Computed values

trilead tetraoxide (Pbam) | AMSET (on r²SCAN's bands) | μ_n (photodiode): 29.4 cm2/V·s | hole mobility in the photodiode: 32.4 cm2/V·s
lutetium scandium oxide (P6₃cm) | AMSET (on r²SCAN's bands) | μ_n (photodiode): 33.2 cm2/V·s | hole mobility in the photodiode: 5.2 cm2/V·s
rock-salt barium monotelluride | AMSET (on r²SCAN's bands) | μ_n (photodiode): 24.8 cm2/V·s | hole mobility in the photodiode: 15.3 cm2/V·s
Cs₂SbBr₅ (I4mm), wavelength: 200, thickness: 2000, diameter: 80, bias: 5, gap: HSE06, bands: semilocal | AMSET (on r²SCAN's bands) | μ_n (photodiode): 3.1 cm2/V·s | hole mobility in the photodiode: 1.3 cm2/V·s